Simulation summary

formula; functional; net magnetic moment μ [μB/atom]
cuprous bromide-IV; r2SCAN+D4; 0.00